{"compound": "Ga3P2As", "space_group": "P3m1, No. 156", "system": "(11-20) facet, 3.9 Å thick", "method": "PBE", "IP [eV]": 5.46}
{"compound": "MgSnO2", "space_group": "P4/nmm, No. 129", "system": "(100) facet, 6.2 Å thick", "method": "PBE", "IP [eV]": 5.50}
{"compound": "wurtzite aluminum arsenide", "system": "(10-10) facet, 13.9 Å thick", "expt.": "AlAs (F-43m): ionisation energy = 6 eV", "method": "HSE03", "IP [eV]": 5.68}
{"compound": "diamond-cubic Ge", "space_group": "Fd-3m", "system": "(111) surface, 16.6 Å film, hydrogen-capped", "method": "r2SCAN", "IP [eV]": 4.56}
{"compound": "CdCaBr4", "space_group": "C2/m, No. 12", "system": "two-dimensional structure, 2 monolayers", "method": "LDA", "IP [eV]": 7.53}
{"compound": "HfK4CS6", "space_group": "Imm2, No. 44", "system": "(010) facet, 5.7 Å thick", "method": "HSE06@PBE", "IP [eV]": 4.66}
{"compound": "ScLiS2", "space_group": "P-6m2, No. 187", "system": "(11-20) facet, 8.7 Å thick", "method": "r2SCAN", "IP [eV]": 5.33}
{"compound": "Zn2SSe", "space_group": "P3m1", "system": "(11-20) surface, 3.8 Å film", "method": "HSE06@PBE", "IP [eV]": 6.72}
{"compound": "SnGe2Si3P6", "system": "sheet", "method": "PBEsol", "IP [eV]": 5.64}
{"compound": "GeSb2S2Te2", "space_group": "R3m, No. 160", "system": "two-dimensional structure, layer number N = 1", "method": "LDA", "remark": "doubtful", "IP [eV]": 4.54}
{"compound": "K3P (potassium phosphide)", "space_group": "P63/mmc, No. 194", "system": "(0001) facet, 4.9 Å thick", "method": "LDA", "IP [eV]": 2.27}
{"compound": "AlSb", "space_group": "F-43m", "system": "(110) surface, 4.4 Å film", "expt.": "ionisation energy = 5.22 eV (single crystal, (110) face, 2e+17 carriers per cm³, 300 K, p-type, photoemission threshold)", "method": "HSE06", "IP [eV]": 5.59}